| crystal | space group | system | functional | remark | surface energy [J m-2] | lab value |
|---|---|---|---|---|---|---|
| tetragonal yttrium oxychloride | P4/nmm | (100) facet, 9.8 Å thick | r2SCAN | doubtful: it includes the strain energy of another functional's geometry | 0.89 | - |
| hcp Zn | P63/mmc | (10-10) surface, 6.8 Å film | PBEsol | - | 0.81 | Zn (P63/mmc): mean surface energy 0.83 J/m² (at melting point) |
| orthorhombic InGaAlSb3 | Imm2 | (100) facet, 6.7 Å thick | PBEsol+D3 | doubtful: it includes the strain energy of another functional's geometry | 0.72 | - |
| orthorhombic Fe3NiB2 | Fmm2 | (110) facet, 5.4 Å thick | PBEsol | - | 2.93 | - |
| orthorhombic Li2Ga | Cmcm | (010) facet, 9.4 Å thick | PBEsol+D3(BJ) | - | 1.65 | - |
| monoclinic GeSiN2O | P2_1 | (100) facet, 19.3 Å thick | PBE | - | 1.60 | - |
| orthorhombic GaAl | Aem2 | (100) facet, 18.3 Å thick | LDA (VWN) | doubtful: it includes the strain energy of another functional's geometry | 0.86 | - |
| monoclinic LuNbO4 (lutetium niobate) | P2_1 | (001) facet, 10.7 Å thick | MACE-MPA-0 (machine-learned potential) | - | 1.98 | - |
| hexagonal GdCl3 (gadolinium chloride) | P6_3/m | (0001) facet, 4.1 Å thick | PBE | - | 0.00 | - |
| orthorhombic Cd2ZnS2Se | Imm2 | (100) facet, 8.1 Å thick | Stillinger-Weber (force field) | - | 0.93 | - |
| ThCr2Si2-type BaRu2As2 | I4/mmm | (101) facet, 7.9 Å thick | PBE | - | 1.20 | - |
| monoclinic LaYO3 (lanthanum yttrium oxide) | P2_1/m | (010) facet, 3.8 Å thick | WC | doubtful: it includes the strain energy of another functional's geometry | 1.13 | - |